{"compound": "Sb2TeSe2", "space_group": "P-3c1", "method": "r2SCAN+D4", "bulk modulus [GPa]": 26}
{"compound": "HgCd3Nb4O14", "space_group": "C2", "method": "DFT-r2SCAN", "bulk modulus [GPa]": 133}
{"compound": "ScPt7", "space_group": "Cmmm", "method": "DFT-r2SCAN", "bulk modulus [GPa]": 242}
{"compound": "La4Mg3MnBi4", "space_group": "P-42m", "method": "r2SCAN+rVV10", "bulk modulus [GPa]": 51}